* amorphous Si3N4 with 4.3 NH2 and 4.3 NH per nm², reaction N-H* + MoO2(acac)2 → N-MoO2(acac)* + Hacac (MoO2(acac)2 = bis(acetylacetonato)dioxomolybdenum) at a full inhibitor layer of acetylacetone (enol) (bound by Hacac + NH2* → C5H7O2* + NH3; 3.4 per nm²), less one molecule per cell,, 1.16 nm² cell: r2SCAN+rVV10 (remark: one patch of a glass that a learned potential made; the slab has a lower form) atoms-in-molecules (AIM) charge of the reacting N atom at the transition state -1.63 e, atoms-in-molecules (AIM) charge of the reacting H atom at the transition state 0.61 e, atoms-in-molecules (AIM) charge of the reacting Mo atom at the transition state 2.69 e, atoms-in-molecules (AIM) charge of the reacting O atom at the transition state -1.22 e
* amorphous InGaZnO4 (cooled at 270 K/ps), H atom (neighbours In at 1.92 Å (which has 4 O), In at 2.06 Å (4 O); nearest O at 2.62 and 2.74 Å) at an O vacancy holding one H (charge +1; as H on metal; the missing O was bonded to 2 In and 2 Zn; nearest metals In at 1.9 Å, In at 2.4 Å, Zn at 2.8 Å, Zn at 2.8 Å and Zn at 3.0 Å): r²SCAN (remark: such values missed their lab check, which had only other elements; a learned potential made the glass) electric quadrupole coupling constant C_Q of the ²H nucleus 0.030 MHz, EFG tensor asymmetry 0.80
* clean copper (111) surface, ordered monolayer of the phosphonic acid C18H39O3P (R-PO(OH)2 → RPO3* + H2, R = octadecyl), 4.55 molecules per nm², 1 per cell: optB88-vdW on rev-vdW-DF2 geometries (remark: this kind of calculation missed its lab check; such changes were mostly too negative; noisy by about 0.05 eV) coating-induced work function change -1.07 eV
* complex of H with a Si dangling bond (three Si neighbors) in the vicinity of the Si(001)/HfO2 interface, 0.7 Å into the Si from interface 2, the lower (001) face of Si against HfO2: HSE (remark: one site in one model) integrated spin density in charge state 0 0.00 μB
* tetragonal PbTiO3 [P4mm, no. 99], Hf substituting for Pb (HfPb): HSE 300 K emission peak width (FWHM) for capture of a VBM hole by the +1 charge state 0.65 eV
* Ruddlesden-Popper Ba4Zr3O10, stress-free, space group Cmce: GGA-PBEsol (remark: this method missed its lab check; its symmetry isn't settled) calculated energy band gap 3.20 eV
* gas-phase dissociative ionization e⁻ + Ti(NEt2)2 → Ti(NEt2)⁺ (rearranged) + NEt2 + 2 e⁻: r2SCAN-D4//ωB97X-D3(BJ) (remark: not checked against measurements) 0 K thermochemical limit for the reaction 9.02 eV
* gas-phase reaction Hf(MeCp)2(CH3)2 + SiH3NHSiH3 → Hf(N(SiH3)2)(MeCp)(CH3)2 + MeCpH, second reactant: a molecular model of an imide bridge; surface modeled: silicon nitride; MeCpH: 1-methylcyclopentadiene: transition-state theory with Eckart tunneling on PW6B95-D3(BJ)//ωB97X-D3(BJ) (remark: not checked against measurements) log₁₀ of the rate coefficient in cm³ molecule⁻¹ s⁻¹ at 100 °C in the high-pressure limit -34.1, log₁₀ of the rate coefficient in cm³ molecule⁻¹ s⁻¹ at 200 °C in the high-pressure limit -30.4, log₁₀ of the rate coefficient in cm³ molecule⁻¹ s⁻¹ at 300 °C in the high-pressure limit -28.0, log₁₀ of the rate coefficient in cm³ molecule⁻¹ s⁻¹ at 400 °C in the high-pressure limit -26.2
* the reaction RhCp(CO)2(g) + 5/2 N2H4(g) → Rh(s) + 5 HCN(g) + 2 CO(g) + 5 H2(g): r2SCAN+rVV10//rev-vdW-DF2 (remark: this method missed its lab check, putting depositions too far uphill) electronic energy change of the reaction, ΔE 7.50 eV, free energy change of the reaction at 200 °C, 1 bar of each gas 0.28 eV, free energy change of the reaction at 300 °C, 1 bar of each gas -0.91 eV, free energy change of the reaction at 400 °C, 1 bar of each gas -2.11 eV
* bixbyite In2O3 [Ia-3, no. 206], Zn at an interstitial site (Zn_i), charge +2, no free-carrier scattering, 1e20 defects/cm³: r2SCAN + T-matrix and Boltzmann transport (remark: this method missed its lab check on dopants that give free carriers; the defect's scattering is probably a little low) lattice contribution to the thermal conductivity at 200 K 12.8 W m⁻¹ K⁻¹, lattice contribution to the thermal conductivity at 400 K 7.04 W m⁻¹ K⁻¹, lattice contribution to the thermal conductivity at 600 K 5.12 W m⁻¹ K⁻¹
* polar orthorhombic (Pca21) ZrO2 with Ti on 3.12% of the cation sites, stress-free, one quasi-random Zr31TiO64 cell: DFT-LDA mean static relative permittivity at constant strain 25.5, clamped static relative permittivity along a (long axis) 22.1, static dielectric constant along b at fixed strain 28.0, clamped static relative permittivity along the polar axis c 26.5
* V_O defect in the interface region of SiO2 on GaN(1-100), 4.3 Å into the amorphous SiO2 from interface 2, at a site bonded to 2 Si: r²SCAN (remark: one site in one model; shallow levels aren't counted) equilibrium trap charge state with the Fermi level at Ev of GaN 2 e, lowest-energy charge state with the Fermi level at the GaN CBM 0.00 e
* Ru [P63/mmc, no. 194], free-standing (10-10) slab, 0.23 nm thick,, 2 atomic layers, both faces Ru-terminated and cut 0.78 Å above the next layer, 300 K, current along [0001]: RPBE on rescaled r2SCAN geometries (remark: not checked against measurements; the relaxation wasn't fully converged) width-normalised Sharvin conductance GSh/W 6.00 G₀/nm, conductance per unit cross-section in the ballistic limit 1.96 ×10¹⁵ S/m², ratio of ballistic conductance per cross-sectional area to that of the bulk 1.19, conductivity ratio σ/σ_bulk assuming equal, constant relaxation times 0.729, ratio of majority-spin to total ballistic conductance 48 %
* clean a-HfO2, etch step *Hf + *OH + HCl(g) → *Hf-Cl + H2O(g) (HCl turning OH into H2O; once the site has reacted with 1 HCl), 1.19 nm² cell: r2SCAN+rVV10 (remark: not checked against measurements; one patch of a glass that a learned potential made) adsorption energy E_ads prior to reaction, with negative values for exothermic adsorption -0.48 eV, overall reaction energy, separated reactants to separated products 0.16 eV, energy of reaction from the isolated reactants to the adsorbed products, without desorption -0.26 eV, product desorption energy 0.42 eV
* hexagonal La2O3(0001) hydroxylated to 10.0 OH groups per nm², band of the O-H stretch of weakly hydrogen-bonded OH bonded to three La (one mode per cell), 1.2 nm² cell: r2SCAN+rVV10 (remark: one of several forms of this termination) avg. bond length (stretching bonds) 0.966 Å, k∥ (Cartesian, interatomic, along the bond) 47.6 eV/Å², hydrogen-bonded H···O separation 2.23 Å
* one Pt atom on free-standing monolayer h-BN with a six-atom hole (one ring) whose 6 rim atoms each carry one H, where it lands, in a periodic sheet of 72 atoms: HSE06+rVV10 on r2SCAN+rVV10 geometries HOMO energy relative to the vacuum level on the atom's side -5.84 eV, ε_LUMO relative to E_vac on the atom's side -2.95 eV